1. gaseous (SiCl3)2O, name: hexachlorodisiloxane: PBE0-D3(BJ)//ωB97X-D3(BJ) ionization energy without geometry relaxation 11.06 eV, adiabatic ionization potential 10.66 eV
2. gaseous Zn(OH)(iPr-amd), name: (N,N'-diisopropylacetamidinato)(hydroxo)zinc: PBE0-D3(BJ)//ωB97X-D3(BJ) (remark: not checked against measurements) ionization energy without geometry relaxation 7.47 eV, adiabatic ionization potential 7.26 eV
3. gaseous SiI(OMe), name: iodo(methoxo)silicon: PBE0-D3(BJ)//ωB97X-D3(BJ) (remark: not checked against measurements) ionization energy without geometry relaxation 8.91 eV, adiabatic ionization potential 8.57 eV, E(neutral) − E(anion) with both at the neutral equilibrium geometry 0.53 eV, EA_adiab 0.92 eV, vertical detachment energy (VDE) of the anion 1.33 eV
4. gaseous SnMe3(iPr), name: isopropyltrimethyltin: B2GP-PLYP-D3(BJ)//ωB97X-D3(BJ) (remark: not checked against measurements) ionization energy without geometry relaxation 8.73 eV, adiabatic ionization potential 7.77 eV
5. gaseous SiH(NiPr2), name: (diisopropylamido)hydridosilicon: PBE0-D3(BJ)//ωB97X-D3(BJ) (remark: not checked against measurements) ionization energy without geometry relaxation 8.02 eV, adiabatic ionization potential 7.53 eV
6. gaseous Y(NH2)3, name: triamidoyttrium: ωB97M-V//ωB97X-D3(BJ) (remark: not checked against measurements) ionization energy without geometry relaxation 8.73 eV, adiabatic ionization potential 8.08 eV, EA_adiab 0.12 eV, vertical detachment energy (VDE) of the anion 0.38 eV
7. gaseous MoO2(NMe2), name: (dimethylamido)dioxomolybdenum: ωB97M-V//ωB97X-D3(BJ) (remark: not checked against measurements) ionization energy without geometry relaxation 8.38 eV, adiabatic ionization potential 8.09 eV, E(neutral) − E(anion) with both at the neutral equilibrium geometry 1.44 eV, EA_adiab 1.62 eV, vertical detachment energy (VDE) of the anion 1.68 eV
8. gaseous CHFCl2, name: dichlorofluoromethane: B2GP-PLYP-D3(BJ)//ωB97X-D3(BJ) ionization energy without geometry relaxation 11.75 eV, adiabatic ionization potential 11.26 eV
9. gaseous FeH(CO)4, name: tetracarbonylhydridoiron: PBE0-D3(BJ)//ωB97X-D3(BJ) (remark: not checked against measurements) ionization energy without geometry relaxation 8.39 eV, adiabatic ionization potential 8.10 eV
10. gaseous Ir(Me-amd)2, name: bis(N,N'-dimethylacetamidinato)iridium: r²SCAN-D4//ωB97X-D3(BJ) (remark: not checked against measurements) ionization energy without geometry relaxation 5.94 eV
11. gaseous SnFBr3, name: tribromofluorotin: CCSD(T)//ωB97X-D3(BJ) (remark: not checked against measurements) ionization energy without geometry relaxation 11.30 eV, adiabatic ionization potential 10.71 eV, E(neutral) − E(anion) with both at the neutral equilibrium geometry 1.45 eV, EA_adiab 2.55 eV, vertical detachment energy (VDE) of the anion 3.42 eV
12. gaseous Zr(NMe2)2(OH)2, name: bis(dimethylamido)dihydroxozirconium: r²SCAN-D4//ωB97X-D3(BJ) (remark: not checked against measurements) ionization energy without geometry relaxation 7.27 eV, adiabatic ionization potential 6.68 eV